Relaxed structures from a DFT study of these cases:
- interstitial O in Al3V (I4/mmm)
- interstitial O next to a vacancy of Al in Al3V (I4/mmm)
- interstitial O next to a vacancy of V in Al3V (I4/mmm)

They can include metastable forms and reference structures, such as a clean host or a free molecule. Learned potentials proposed many of the starting structures, and made any amorphous part.

A periodic cell (Al191OV64, net moment 3 μB), relaxed in r2SCAN:
256
Lattice="0 0 -16.4825 0 -14.9803 8.2412 -14.9803 0 8.2412" pbc="T T T"
Al -0.008 -1.863 -14.429
Al -0.001 -3.741 -12.368
V -1.873 -1.871 -12.364
Al -3.743 0 -12.386
Al -0.002 0 -12.386
Al 0 -9.363 -10.31
Al -1.873 -7.475 -10.328
Al -3.747 -5.614 -10.305
Al -5.615 -3.743 -10.302
Al -1.873 -3.743 -10.304
Al -7.489 -1.875 -10.3
Al -3.743 -1.871 -10.307
Al -0.002 -1.871 -10.307
Al -9.363 -0.006 -10.299
Al -5.618 -0.004 -10.304
Al -1.873 -0.002 -10.312
Al -1.873 -9.319 -8.303
V -7.497 -7.48 -8.241
V -3.747 -7.499 -8.241
Al -5.618 -5.614 -8.241
Al -1.873 -5.622 -8.243
V -7.488 -3.745 -8.241
V -3.743 -3.749 -8.241
V -0.002 -3.749 -8.241
Al -9.36 -1.877 -8.241
Al -5.613 -1.872 -8.24
Al -1.873 -1.872 -8.241
V -14.92 -0.043 -8.239
V -11.222 -0.007 -8.24
V -7.49 -0.003 -8.239
O -1.873 -11.109 -7.801
Al -1.873 -14.921 -6.278
Al -3.788 -13.139 -6.198
Al -5.633 -11.24 -6.169
Al -7.496 -9.358 -6.173
Al -9.364 -7.485 -6.181
Al -5.636 -7.471 -6.174
Al -1.873 -7.512 -6.189
Al -11.237 -5.614 -6.182
Al -7.495 -5.609 -6.18
Al -3.741 -5.622 -6.179
Al -0.005 -5.622 -6.179
Al -13.112 -3.743 -6.18
Al -9.362 -3.745 -6.179
Al -5.612 -3.745 -6.179
Al -1.873 -3.745 -6.18
Al -11.227 -1.881 -6.179
Al -7.486 -1.875 -6.18
Al -3.742 -1.869 -6.173
Al -0.003 -1.869 -6.173
Al -13.09 -0.021 -6.181
Al -9.36 -0.006 -6.18
Al -5.614 -0.001 -6.175
Al -1.873 0.001 -6.173
Al -3.804 -9.331 -6.143
Al -1.873 -11.269 -6.008
V -1.873 -13.099 -4.156
V -5.636 -13.116 -4.111
Al -7.499 -11.237 -4.117
Al -3.786 -11.243 -4.121
V -9.364 -9.359 -4.12
V -5.636 -9.354 -4.108
V -1.873 -9.377 -4.145
Al -11.234 -7.486 -4.124
Al -7.497 -7.483 -4.114
Al -3.751 -7.486 -4.114
V -13.108 -5.618 -4.122
V -9.364 -5.615 -4.12
V -5.619 -5.615 -4.119
V -1.873 -5.623 -4.122
Al -11.236 -3.747 -4.119
Al -7.489 -3.744 -4.12
Al -3.743 -3.743 -4.116
Al -0.002 -3.743 -4.116
V -13.105 -1.877 -4.116
V -9.361 -1.877 -4.12
V -5.617 -1.874 -4.123
V -1.873 -1.872 -4.12
Al -11.23 -0.008 -4.119
Al -7.489 -0.004 -4.119
Al -11.231 -13.116 -2.063
Al -7.495 -13.114 -2.059
Al -3.752 -13.111 -2.063
Al -13.085 -11.236 -2.078
Al -9.366 -11.237 -2.059
Al -5.628 -11.238 -2.055
Al -1.873 -11.24 -2.069
Al -11.228 -9.356 -2.068
Al -7.496 -9.36 -2.058
Al -3.752 -9.367 -2.059
Al -13.107 -7.486 -2.065
Al -9.363 -7.484 -2.059
Al -5.621 -7.488 -2.058
Al -1.873 -7.491 -2.062
Al -14.979 -5.614 -2.064
Al -11.236 -5.615 -2.06
Al -7.489 -5.613 -2.058
Al -3.744 -5.616 -2.059
Al -0.001 -5.616 -2.059
Al -13.11 -3.743 -2.061
Al -9.363 -3.745 -2.061
Al -5.614 -3.743 -2.061
Al -1.873 -3.741 -2.056
Al -11.237 -1.875 -2.058
Al -7.492 -1.876 -2.061
Al -3.739 -1.867 -2.053
Al -0.006 -1.867 -2.053
Al -13.107 -0.004 -2.063
Al -9.362 -0.006 -2.058
Al -5.621 -0.006 -2.056
V -3.742 -14.978 -0.001
V -0.003 -14.978 -0.001
Al -13.107 -13.137 0
Al -9.365 -13.113 0.002
Al -5.621 -13.112 0.001
Al -1.873 -13.111 -0.004
V -14.871 -11.206 -0.015
V -11.244 -11.239 0.002
V -7.497 -11.237 0.001
V -3.746 -11.238 -0.007
V 0.001 -11.238 -0.007
Al -9.364 -9.361 0.001
Al -5.621 -9.364 0
Al -1.873 -9.365 -0.006
Al -13.077 -9.335 -0.004
V -14.978 -7.499 0
V -11.228 -7.48 0
V -7.491 -7.489 0.001
V -3.745 -7.493 -0.005
V 0 -7.493 -0.005
Al -13.108 -5.614 0
Al -9.361 -5.614 0
Al -5.616 -5.615 0
Al -1.873 -5.614 -0.001
V -11.237 -3.745 0.001
V -7.493 -3.748 0
V -3.742 -3.749 -0.001
V -0.003 -3.749 -0.001
Al -13.112 -1.872 0.002
Al -9.365 -1.877 0
Al -5.624 -1.882 -0.001
Al -1.873 -1.837 0.002
V -11.236 -0.003 0.002
V -7.503 -0.007 0.001
V -3.805 -0.043 0.002
Al -14.938 -13.139 2.043
Al -1.873 -11.237 2.049
Al -11.23 -13.117 2.065
Al -7.492 -13.112 2.061
Al -3.746 -13.111 2.059
Al 0.001 -13.111 2.059
Al -13.093 -11.24 2.072
Al -9.365 -11.237 2.061
Al -5.622 -11.237 2.056
Al -11.229 -9.358 2.068
Al -7.493 -9.362 2.059
Al -3.746 -9.364 2.052
Al 0.001 -9.364 2.052
Al -14.921 -9.331 2.098
Al -13.089 -7.471 2.067
Al -9.361 -7.485 2.06
Al -5.619 -7.49 2.058
Al -1.873 -7.492 2.053
Al -11.23 -5.609 2.061
Al -7.488 -5.614 2.059
Al -3.744 -5.615 2.056
Al -0.001 -5.615 2.056
Al -13.113 -3.745 2.062
Al -9.364 -3.745 2.062
Al -5.614 -3.743 2.061
Al -1.873 -3.74 2.055
Al -11.24 -1.875 2.061
Al -7.498 -1.881 2.062
Al -3.737 -1.863 2.053
Al -13.111 -0.001 2.067
Al -9.366 -0.006 2.061
Al -5.636 -0.021 2.06
V -13.09 -13.116 4.13
V -9.361 -13.111 4.122
V -5.622 -13.107 4.119
V -1.873 -13.097 4.135
Al -14.94 -11.243 4.121
Al -11.227 -11.237 4.124
Al -7.494 -11.236 4.117
Al -3.755 -11.24 4.105
V -13.09 -9.354 4.134
V -9.361 -9.359 4.121
V -5.62 -9.36 4.116
V -1.873 -9.36 4.093
Al -14.975 -7.486 4.127
Al -11.229 -7.483 4.127
Al -7.491 -7.486 4.117
Al -3.746 -7.488 4.113
Al 0 -7.488 4.113
V -13.107 -5.615 4.122
V -9.362 -5.615 4.121
V -5.617 -5.618 4.12
V -1.873 -5.615 4.116
Al -11.236 -3.744 4.122
Al -7.49 -3.747 4.122
Al -3.744 -3.741 4.114
V -13.109 -1.874 4.118
V -9.364 -1.877 4.122
V -5.621 -1.877 4.125
Al -11.236 -0.004 4.123
Al -7.496 -0.008 4.122
Al -3.736 -14.973 4.154
Al -0.009 -14.973 4.154
Al -1.873 -11.247 6.082
Al -14.973 -13.111 6.178
Al -11.231 -13.114 6.182
Al -7.494 -13.116 6.179
Al -3.738 -13.107 6.235
Al -0.007 -13.107 6.235
Al -13.097 -11.238 6.186
Al -9.359 -11.237 6.182
Al -5.641 -11.236 6.164
Al -14.973 -9.367 6.182
Al -11.229 -9.36 6.183
Al -7.498 -9.356 6.174
Al -3.745 -9.363 6.173
Al -13.105 -7.488 6.184
Al -9.363 -7.484 6.182
Al -5.619 -7.486 6.176
Al -11.236 -5.613 6.183
Al -7.489 -5.615 6.181
Al -13.111 -3.743 6.18
Al -9.362 -3.745 6.18
Al -11.233 -1.876 6.18
Al -13.105 -0.006 6.185
Al -1.873 -14.939 6.272
Al -13.105 -13.112 8.242
Al -9.361 -13.113 8.243
Al -5.618 -13.137 8.242
V -11.228 -11.237 8.243
V -7.481 -11.239 8.243
V -3.855 -11.206 8.226
Al -13.105 -9.364 8.241
Al -9.361 -9.361 8.242
Al -5.648 -9.335 8.237
V -11.234 -7.489 8.242
Al -13.109 -5.615 8.241
Al -9.364 -5.614 8.241
V -11.233 -3.748 8.242
Al -13.101 -1.882 8.24
Al -11.234 -13.112 10.302
Al -7.495 -13.117 10.306
Al -13.103 -11.237 10.297
Al -9.36 -11.237 10.302
Al -11.232 -9.362 10.301
Al -13.107 -7.49 10.299
Al -14.97 -11.24 12.347
V -13.104 -13.107 12.36
V -9.365 -13.111 12.363
Al -11.231 -11.236 12.358
V -13.105 -9.36 12.357

A periodic cell (Al191OV64, net moment 2 μB), relaxed in r2SCAN:
256
Lattice="0 0 -16.4825 0 -14.9803 8.2412 -14.9803 0 8.2412" pbc="T T T"
V 0 -0.011 -16.3
Al 0 -1.89 -14.368
Al -1.884 0.001 -14.369
Al 0 -3.757 -12.346
V -1.878 -1.881 -12.347
Al -3.753 0.001 -12.35
Al 0 0 -12.344
Al 0 -9.4 -10.305
Al -1.867 -7.505 -10.302
Al -3.744 -5.626 -10.301
Al 0 -5.628 -10.299
Al -1.874 -3.751 -10.298
Al -5.621 -3.747 -10.301
Al -7.5 -1.87 -10.304
Al -3.75 -1.875 -10.299
Al 0 -1.875 -10.294
Al -5.625 0 -10.301
Al -1.876 0 -10.295
Al -1.869 -9.375 -8.251
V -3.758 -0.004 -8.256
V 0 -0.002 -8.26
Al -1.845 -13.075 -8.202
V -3.746 -11.237 -8.229
V 0 -11.202 -8.162
V -3.741 -7.495 -8.242
V 0 -7.495 -8.241
Al -5.618 -5.621 -8.245
Al -1.874 -5.625 -8.243
V 0 -3.752 -8.247
V -7.498 -3.744 -8.243
V -3.748 -3.748 -8.243
Al -13.089 -1.891 -8.21
Al -9.383 -1.864 -8.25
Al -5.628 -1.875 -8.245
Al -1.875 -1.874 -8.243
V -7.506 0 -8.245
Al -3.742 -13.099 -6.173
Al -5.615 -11.234 -6.181
Al -1.873 -11.219 -6.158
Al -7.487 -9.361 -6.183
Al -3.747 -9.36 -6.179
Al 0 -9.359 -6.172
Al -9.363 -7.493 -6.18
Al -5.618 -7.489 -6.182
Al -1.875 -7.492 -6.181
Al -11.236 -5.625 -6.178
Al -7.492 -5.619 -6.182
Al -3.746 -5.618 -6.183
Al 0 -5.624 -6.19
Al -13.102 -3.753 -6.168
Al -9.365 -3.748 -6.182
Al -5.621 -3.745 -6.184
Al -1.873 -3.745 -6.19
Al -11.232 -1.876 -6.169
Al -7.498 -1.873 -6.185
Al -3.751 -1.874 -6.191
Al 0 -1.862 -6.194
Al -5.628 -0.001 -6.193
Al 0 -13.082 -6.125
Al -13.097 0.001 -6.128
Al 0 -3.753 -4.16
V -5.621 -13.107 -4.12
V -1.879 -13.104 -4.1
Al -11.236 -11.234 -4.119
Al -7.49 -11.233 -4.123
Al -3.75 -11.23 -4.116
Al 0 -11.222 -4.102
V -9.364 -9.365 -4.122
V -5.621 -9.359 -4.12
V -1.878 -9.353 -4.11
Al -11.243 -7.505 -4.114
Al -7.493 -7.49 -4.119
Al -3.748 -7.487 -4.121
Al 0 -7.487 -4.122
V -13.108 -5.625 -4.119
V -9.365 -5.622 -4.12
V -5.618 -5.615 -4.122
V -1.875 -5.616 -4.124
Al -11.232 -3.752 -4.115
Al -7.489 -3.746 -4.12
Al -3.744 -3.738 -4.123
V -13.102 -1.881 -4.105
V -9.36 -1.874 -4.121
V -5.619 -1.871 -4.126
V -1.872 -1.869 -4.141
Al -11.227 0.001 -4.108
Al -7.489 0.001 -4.123
Al -9.381 -14.975 -2.07
Al -11.247 -13.083 -2.064
Al -7.499 -13.108 -2.062
Al -3.752 -13.105 -2.059
Al 0 -13.105 -2.053
Al -13.254 -11.396 -2.057
Al -9.362 -11.231 -2.061
Al -5.623 -11.233 -2.059
Al -1.876 -11.229 -2.056
Al -11.289 -9.419 -2.061
Al -7.492 -9.36 -2.061
Al -3.747 -9.358 -2.058
Al 0 -9.355 -2.055
Al -13.113 -7.505 -2.061
Al -9.381 -7.509 -2.062
Al -5.62 -7.489 -2.061
Al -1.872 -7.483 -2.06
Al -11.236 -5.626 -2.06
Al -7.491 -5.619 -2.061
Al -3.747 -5.618 -2.062
Al 0 -5.602 -2.069
Al -13.106 -3.751 -2.057
Al -9.359 -3.747 -2.06
Al -5.603 -3.731 -2.063
Al -1.884 -3.741 -2.064
Al -11.23 -1.875 -2.058
Al -7.48 -1.87 -2.062
Al 0 -1.934 -2.141
Al -3.69 -1.832 -2.065
Al -13.104 0 -2.054
Al -9.356 0 -2.059
O 0 -0.081 -1.792
V -11.281 -14.966 -0.004
Al -13.136 -13.075 0.039
Al -9.378 -13.107 -0.002
Al -5.627 -13.106 -0.003
Al -1.88 -13.104 -0.007
V -11.235 -11.237 0.012
V -7.497 -11.234 -0.002
V -3.755 -11.229 -0.01
V 0 -11.23 -0.014
Al -13.111 -9.375 -0.01
Al -9.372 -9.365 -0.006
Al -5.622 -9.36 -0.001
Al -1.872 -9.359 0.004
V -11.239 -7.495 -0.001
V -7.493 -7.49 -0.001
V -3.745 -7.486 0
V 0 -7.478 -0.002
Al -13.107 -5.625 -0.002
Al -9.362 -5.621 -0.004
Al -5.618 -5.617 -0.003
Al -1.871 -5.611 0.001
V -11.232 -3.748 -0.002
V -7.483 -3.744 -0.002
V -3.745 -3.746 0.001
V 0 -3.716 -0.004
Al -13.105 -1.874 -0.002
Al -9.352 -1.875 -0.004
Al -5.598 -1.864 -0.009
Al -1.891 -1.891 0.031
V -11.222 -0.004 -0.014
V -7.474 0 -0.004
Al -1.886 -14.972 2.035
Al -3.757 -13.104 2.044
Al 0 -13.101 2.029
Al -9.353 -0.001 2.049
Al -9.37 -14.976 2.061
Al -11.239 -13.099 2.069
Al -7.495 -13.105 2.057
Al -13.107 -11.219 2.083
Al -9.365 -11.234 2.061
Al -5.623 -11.231 2.056
Al -1.881 -11.241 2.051
Al -11.233 -9.36 2.062
Al -7.493 -9.361 2.058
Al -3.744 -9.364 2.058
Al 0 -9.379 2.066
Al -13.105 -7.492 2.06
Al -9.363 -7.489 2.059
Al -5.617 -7.493 2.061
Al -1.867 -7.496 2.061
Al -11.234 -5.618 2.059
Al -7.489 -5.619 2.059
Al -3.745 -5.625 2.064
Al 0 -5.619 2.065
Al -1.878 -3.753 2.073
Al -13.108 -3.745 2.051
Al -9.359 -3.745 2.057
Al -5.616 -3.748 2.059
Al -11.23 -1.874 2.05
Al -7.482 -1.873 2.056
Al -3.749 -1.876 2.073
V -1.945 -13.109 4.033
Al -3.76 -14.978 4.092
Al 0 -14.901 4.054
V -13.102 -13.104 4.141
V -9.359 -13.107 4.122
V -5.626 -13.104 4.114
Al 0 -11.323 4.123
Al -11.231 -11.23 4.125
Al -7.49 -11.233 4.119
Al -3.745 -11.234 4.122
V -13.103 -9.353 4.131
V -9.36 -9.359 4.122
V -5.617 -9.365 4.119
V -1.86 -9.38 4.113
Al -11.232 -7.487 4.12
Al -7.487 -7.49 4.123
Al -3.737 -7.505 4.127
Al 0 -7.506 4.124
V -13.105 -5.616 4.117
V -9.362 -5.615 4.119
V -5.616 -5.622 4.121
V -1.872 -5.625 4.122
Al -3.749 -3.752 4.127
Al -11.237 -3.738 4.119
Al -7.491 -3.746 4.121
V -13.109 -1.869 4.1
V -9.362 -1.871 4.115
V -5.62 -1.874 4.12
Al -7.492 0.001 4.118
Al -1.821 -14.829 6.095
Al -5.599 -14.975 6.171
Al -11.229 -13.105 6.182
Al -7.481 -13.108 6.179
Al -3.733 -13.083 6.177
Al -1.726 -11.396 6.184
Al -13.104 -11.229 6.185
Al -9.358 -11.233 6.182
Al -5.618 -11.231 6.18
Al -11.233 -9.358 6.183
Al -7.488 -9.36 6.18
Al -3.691 -9.419 6.181
Al -13.108 -7.483 6.181
Al -9.361 -7.489 6.18
Al -5.599 -7.509 6.18
Al -11.233 -5.618 6.179
Al -7.49 -5.619 6.18
Al -13.096 -3.741 6.178
Al -9.378 -3.731 6.179
Al -11.291 -1.832 6.176
V -3.699 -14.966 8.237
Al -13.101 -13.104 8.235
Al -9.353 -13.106 8.238
Al -5.603 -13.107 8.239
V -11.226 -11.229 8.231
V -7.484 -11.234 8.24
Al -13.108 -9.359 8.245
Al -9.358 -9.36 8.24
Al -5.609 -9.365 8.235
V -11.235 -7.486 8.241
V -7.488 -7.49 8.24
Al -13.11 -5.611 8.242
Al -9.363 -5.617 8.238
V -11.236 -3.746 8.242
Al -13.094 -14.972 10.276
Al -5.61 -14.976 10.303
Al -11.223 -13.104 10.286
Al -7.485 -13.105 10.299
Al -13.1 -11.241 10.293
Al -9.358 -11.231 10.297
Al -11.236 -9.364 10.299
Al -13.113 -7.496 10.302
Al -11.221 -14.978 12.333
V -13.036 -13.109 12.274
V -9.354 -13.104 12.355
V -13.12 -9.38 12.355
Al -13.16 -14.829 14.337

A periodic cell (Al192OV63), relaxed in r2SCAN:
256
Lattice="0 0 -16.4825 0 -14.9803 8.2412 -14.9803 0 8.2412" pbc="T T T"
Al 0 -1.899 -14.41
Al -1.899 0 -14.41
Al 0 -3.751 -12.364
V -1.87 -1.87 -12.368
Al -3.751 0 -12.364
Al 0 0 -12.405
Al 0 -9.375 -10.307
Al -1.872 -7.495 -10.301
Al -3.745 -5.619 -10.301
Al 0 -5.621 -10.301
Al -5.619 -3.745 -10.301
Al -1.871 -3.748 -10.301
Al -7.495 -1.872 -10.301
Al -3.748 -1.871 -10.301
Al 0 -1.87 -10.306
Al -9.375 0 -10.307
Al -5.621 0 -10.301
Al -1.87 0 -10.306
V 0 0 -8.252
Al -1.865 -13.115 -8.207
V 0 -11.257 -8.243
V -3.753 -11.228 -8.238
Al -1.875 -9.365 -8.241
V -3.745 -7.491 -8.241
V 0 -7.5 -8.242
Al -5.617 -5.617 -8.241
Al -1.873 -5.621 -8.241
V -11.228 -3.753 -8.238
V -7.491 -3.745 -8.241
V -3.744 -3.744 -8.24
V 0 -3.746 -8.244
Al -13.115 -1.865 -8.207
Al -9.365 -1.875 -8.241
Al -5.621 -1.873 -8.241
Al -1.874 -1.874 -8.247
V -11.257 0 -8.243
V -7.5 0 -8.242
V -3.746 0 -8.244
Al -3.754 -13.098 -6.18
Al 0 -13.082 -6.169
Al -5.622 -11.231 -6.178
Al -1.882 -11.227 -6.18
Al -7.491 -9.361 -6.18
Al -3.749 -9.358 -6.178
Al 0 -9.366 -6.179
Al -9.361 -7.491 -6.18
Al -5.619 -7.489 -6.18
Al -1.873 -7.492 -6.18
Al -11.231 -5.622 -6.178
Al -7.489 -5.619 -6.18
Al -3.746 -5.618 -6.18
Al 0 -5.621 -6.183
Al -13.098 -3.754 -6.18
Al -9.358 -3.749 -6.178
Al -5.618 -3.746 -6.18
Al -1.873 -3.749 -6.183
Al -11.227 -1.882 -6.18
Al -7.492 -1.873 -6.18
Al -3.749 -1.873 -6.183
Al 0 -1.879 -6.195
Al -13.082 0 -6.169
Al -9.366 0 -6.179
Al -5.621 0 -6.183
Al -1.879 0 -6.195
Al 0 0 -4.198
V -5.621 -13.107 -4.117
V -1.87 -13.11 -4.127
Al -11.237 -11.237 -4.117
Al -7.491 -11.234 -4.119
Al -3.746 -11.235 -4.118
Al 0 -11.23 -4.122
V -9.363 -9.363 -4.121
V -5.618 -9.362 -4.118
V -1.874 -9.359 -4.117
Al -11.234 -7.491 -4.119
Al -7.49 -7.49 -4.119
Al -3.747 -7.489 -4.119
Al 0 -7.489 -4.12
V -13.107 -5.621 -4.117
V -9.362 -5.618 -4.118
V -5.617 -5.617 -4.121
V -1.874 -5.619 -4.124
Al -11.235 -3.746 -4.118
Al -7.489 -3.747 -4.119
Al -3.743 -3.743 -4.117
Al 0 -3.749 -4.126
V -13.11 -1.87 -4.127
V -9.359 -1.874 -4.117
V -5.619 -1.874 -4.124
V -1.867 -1.867 -4.113
Al -11.23 0 -4.122
Al -7.489 0 -4.12
Al -3.749 0 -4.126
Al -7.495 -13.109 -2.06
Al -3.748 -13.109 -2.06
Al 0 -13.11 -2.064
Al -9.362 -11.236 -2.061
Al -5.619 -11.236 -2.059
Al -1.871 -11.232 -2.06
Al -11.236 -9.362 -2.061
Al -7.49 -9.362 -2.06
Al -3.745 -9.361 -2.059
Al 0 -9.359 -2.06
Al -13.109 -7.495 -2.06
Al -9.362 -7.49 -2.06
Al -5.618 -7.49 -2.06
Al -1.872 -7.485 -2.06
Al -11.236 -5.619 -2.059
Al -7.49 -5.618 -2.06
Al -3.745 -5.618 -2.061
Al 0 -5.605 -2.065
Al -13.109 -3.748 -2.06
Al -9.361 -3.745 -2.059
Al -5.618 -3.745 -2.061
Al -11.232 -1.871 -2.06
Al -7.485 -1.872 -2.06
Al 0 -1.884 -2.078
Al -13.11 0 -2.064
Al -9.359 0 -2.06
Al -5.605 0 -2.065
Al -1.884 0 -2.078
Al -11.245 -13.104 -2.049
Al -13.104 -11.245 -2.049
Al -1.876 -3.735 -2.049
Al -3.735 -1.876 -2.049
O 0 0 -1.506
Al -13.115 -13.115 0.034
Al -9.365 -13.106 0
Al -5.621 -13.108 0
Al -1.874 -13.106 -0.005
V -11.228 -11.228 0.003
V -7.491 -11.235 0.001
V -3.744 -11.237 0.001
V 0 -11.234 -0.003
Al -13.106 -9.365 0
Al -9.361 -9.361 0
Al -5.617 -9.363 0
Al -1.873 -9.359 0
V -11.235 -7.491 0.001
V -7.49 -7.49 0.001
V -3.745 -7.489 0.001
V 0 -7.48 -0.001
Al -13.108 -5.621 0
Al -9.363 -5.617 0
Al -5.62 -5.62 0
Al -1.875 -5.615 0
V -3.753 -3.753 0.003
V -11.237 -3.744 0.001
V -7.489 -3.745 0.001
V 0 -3.723 -0.002
Al -13.106 -1.874 -0.005
Al -9.359 -1.873 0
Al -5.615 -1.875 0
Al -1.865 -1.865 0.034
V -11.234 0 -0.003
V -7.48 0 -0.001
V -3.723 0 -0.002
Al 0 -13.101 2.046
Al -13.101 0 2.046
Al -11.227 -13.098 2.061
Al -7.492 -13.107 2.061
Al -3.749 -13.107 2.058
Al -13.098 -11.227 2.061
Al -9.358 -11.231 2.063
Al -5.618 -11.235 2.061
Al -1.873 -11.232 2.058
Al -11.231 -9.358 2.063
Al -7.489 -9.361 2.061
Al -3.746 -9.362 2.061
Al 0 -9.36 2.059
Al -13.107 -7.492 2.061
Al -9.361 -7.489 2.061
Al -5.619 -7.491 2.061
Al -1.873 -7.489 2.061
Al -11.235 -5.618 2.061
Al -7.491 -5.619 2.061
Al -3.749 -5.622 2.063
Al 0 -5.614 2.063
Al -1.882 -3.754 2.061
Al -13.107 -3.749 2.058
Al -9.362 -3.746 2.061
Al -5.622 -3.749 2.063
Al -11.232 -1.873 2.058
Al -7.489 -1.873 2.061
Al -3.754 -1.882 2.061
Al -9.36 0 2.059
Al -5.614 0 2.063
V -13.11 -13.11 4.114
V -9.359 -13.107 4.124
V -5.619 -13.106 4.117
V -1.867 -13.113 4.128
Al -11.235 -11.235 4.123
Al -7.489 -11.234 4.122
Al -3.743 -11.237 4.125
Al 0 -11.231 4.115
V -13.107 -9.359 4.124
V -9.362 -9.362 4.123
V -5.617 -9.363 4.12
V -1.874 -9.362 4.117
Al -11.234 -7.489 4.122
Al -7.49 -7.49 4.122
Al -3.747 -7.491 4.122
Al 0 -7.492 4.121
V -13.106 -5.619 4.117
V -9.363 -5.617 4.12
V -5.618 -5.618 4.123
V -1.874 -5.621 4.124
Al -11.237 -3.743 4.125
Al -7.491 -3.747 4.122
Al -3.746 -3.746 4.123
V -13.113 -1.867 4.128
V -9.362 -1.874 4.117
V -5.621 -1.874 4.124
Al -11.231 0 4.115
Al -7.492 0 4.121
Al -11.232 -13.109 6.181
Al -7.485 -13.109 6.181
Al -3.735 -13.104 6.192
Al 0 -13.097 6.163
Al -13.109 -11.232 6.181
Al -9.361 -11.236 6.182
Al -5.618 -11.236 6.18
Al -1.876 -11.245 6.192
Al -11.236 -9.361 6.182
Al -7.49 -9.362 6.181
Al -3.745 -9.362 6.18
Al -13.109 -7.485 6.181
Al -9.362 -7.49 6.181
Al -5.618 -7.49 6.181
Al -11.236 -5.618 6.18
Al -7.49 -5.618 6.181
Al -13.104 -3.735 6.192
Al -9.362 -3.745 6.18
Al -11.245 -1.876 6.192
Al -13.097 0 6.163
Al -13.106 -13.106 8.236
Al -9.359 -13.108 8.241
Al -5.615 -13.106 8.241
V -11.237 -11.237 8.242
V -7.489 -11.235 8.242
Al -13.108 -9.359 8.241
Al -9.363 -9.363 8.242
Al -5.62 -9.361 8.241
V -11.235 -7.489 8.242
V -7.49 -7.49 8.242
Al -13.106 -5.615 8.241
Al -9.361 -5.62 8.241
Al -11.232 -13.107 10.3
Al -7.489 -13.107 10.302
Al -13.107 -11.232 10.3
Al -9.362 -11.235 10.302
Al -11.235 -9.362 10.302
Al -13.107 -7.489 10.302
V -13.113 -13.113 12.37
V -9.362 -13.106 12.359
V -13.106 -9.362 12.359
